When Mo adatom at a close-packed Pt(100) step is calculated with r2SCAN+rVV10 (remark: the adatom is metastable, as it's lower once it enters or rearranges the surface; functionals disagree on its spin), the step attachment energy at the ascending step edge, relative to the terrace (negative if bound to the step) is -0.293 eV.
When TiBr4(g) + 2 SiHCl3(g) + 4 H2(g) → TiSi2(s) + 4 HBr(g) + 6 HCl(g) is calculated with ωB97M(2) with measured sublimation enthalpies and rev-vdW-DF2's formation energy of the solid (remark: the same calculation in ωB97M-V missed its lab check), the change in enthalpy on reaction, ΔH, at 298 K is 7.10 eV.
We ran r2SCAN on a nearest-neighbor N(C)–C(Si) pair in zincblende CSi (3C polytype, charge +1, C3v symmetry, local vibrational mode: the only one, 2-fold degenerate) (remark: may lie within the host's longitudinal optical band) and found that its vibrational frequency in the harmonic approximation is 993 cm⁻¹ and its harmonic mode frequency computed with fewer finite displacements for comparison across exchange-correlation functionals is 996 cm⁻¹.
We ran r2SCAN on a freestanding 0.78 nm (10-11) film of NbSi2 (P6222) (atomic layers: 20, termination: Si on both faces, as-cut spacing to next Si layer: 0.67 Å, temperature: 300 K, transport direction: [11-2-3]) (remark: not checked against measurements; partly reconstructed from the ideal cut) and found that its ballistic conductance per unit width is 1.65 G₀/nm, its ballistic conductance per unit cross-sectional area is 0.164 ×10¹⁵ S/m², its ballistic conductance per unit area normalised by its bulk value is 0.445 and its electrical conductivity normalized to the bulk value for the same constant relaxation time is 0.185.
When the band of the Sn-H stretch of SnH bonded to three Si (one mode per cell) at the reacting site before the step H* + H* → H2(g) (at the two atoms of one dimer (Si-H and Sn-H)) on (2×1)-reconstructed Si(001) with all other surface sites left bare (A_cell = 2.4 nm²) is calculated with PBEsol, the vibrational frequency in the harmonic approximation is 1826 cm⁻¹.
When the homogeneous gas-phase step Hf(N(CH3)2)4 + CH3 ⟶ CH4 + Hf(CH3NCH2)(N(CH3)2)3 is calculated with ωB97X-D3(BJ), the Hirshfeld charge q(Hf) in the first product is 0.71 e, the newly formed C–H bond distance in product 2 is 1.10 Å, the C–H Mayer bond order in the second product (new bond) is 1.00 and the C Hirshfeld charge (product 2) is -0.17 e.
When a slab model of the monoclinic HfO2 (-111) surface (P21/c, free-standing, 5 cation layers) (surface loading of 1 HF for every 44 Å² of each face) is calculated with r2SCAN+rVV10 (remark: not checked against measurements; sensitive to the arrangement of H; the k-mesh can miss a band edge), the electron affinity (EA) based on the bulk conduction band edge, averaged over the top and bottom surfaces is 2.33 eV.
We ran r2SCAN on an O atom (bonded to 1 In and 2 Ga; to 1 In and 3 Ga without the defect; 2.12 Å from the defect) at an O vacancy (charge +2; the missing O was bonded to 2 In and 1 Ga; nearest metals In at 1.9 Å, In at 2.3 Å, Ga at 2.6 Å, Ga at 3.1 Å and In at 3.2 Å) in amorphous In-Ga oxide (In:Ga = 1:1) (remark: not checked against measurements; a learned potential made the glass; without the cell's charged background, about 0.2 eV higher per unit of positive charge; with the core hole its sign may differ) and found that its initial-state O 1s binding energy relative to the average for oxygen in the defect-free film is -0.01 eV and its O 1s binding energy shift in the initial-state approximation, relative to the same atom without the defect is 0.17 eV.
We ran r2SCAN+rVV10//rev-vdW-DF2 on the reaction Rh(C2H4)2(acac)* → Rh(CH3C(O)CHC(CH2)O)(C2H4)2* + H* on Rh(111) precovered with 11.4 Al per nm² (1.57 nm² cell, acac: acetylacetonate) (remark: the same calculation in rev-vdW-DF2 missed its lab check on clean surfaces' barriers; the surface itself rearranges; it may split as it lands; the layer has a lower arrangement that the search missed; the barrier may be far too high, as the path may not begin at the reactant's lowest pose; the search may have missed a lower arrangement of the layer; the slab's lower magnetic state isn't used) and found that its intrinsic activation energy of the surface step, from the adsorbed reactant is 2.10 eV.
We ran a mean-field microkinetic model on r2SCAN+rVV10//rev-vdW-DF2 (worse than guessing on published processes) on thermal ALD of RuSi on Ru/Si-terminated CsCl-type RuSi(110) from Ru(Me-amd)2(CO)2, then SiH4, then H2 (doses: 10 Pa for 2 s then 100 Pa for 10 s then 100 Pa for 10 s, with 5 s purges, Me-amd: N,N'-dimethylacetamidinate) (remark: this model missed its lab check; growth from the precursor alone may be false; the model has no sink for the precursor's carbon, so any that stays limits growth; saturation is unsure, as dense layers rebuild the surface; self-limited growth, off the film's composition, with solid Si3N4 favoured) and found that its net Ru atom uptake per ALD cycle at 300 °C is 0.34 atoms/nm², its net Si atom uptake per ALD cycle at 300 °C is 0.51 atoms/nm², its net Ru atom uptake per ALD cycle at 400 °C is 1.3 atoms/nm² and its net Si atom uptake per ALD cycle at 400 °C is 2.0 atoms/nm².
When a Cu(Ge) center in tetragonal GeO2 (M_tot = 2 μ_B at q = -1, M_tot = 1 μ_B at q = -2) is calculated with r2SCAN (remark: such energies were too low in their lab check), the vertical photoionisation energy for electron release from charge state -2 is 1.12 eV and the Eem for hole capture at q = -2 (vertical, if radiative) is 1.38 eV.
We ran HSE06 on r2SCAN geometries on an O atom (bonded to 2 In and 1 Ga; 3.00 Å from the defect) at an O vacancy (charge 0; the missing O was bonded to 2 In and 1 Ga; nearest metals Ga at 1.6 Å, In at 1.9 Å, In at 2.6 Å, Ga at 3.1 Å and In at 3.6 Å) in amorphous In-Ga oxide (In:Ga = 2:1) (remark: such values missed their lab check; a learned potential made the glass) and found that its NQCC C_Q for ¹⁷O is 5.98 MHz.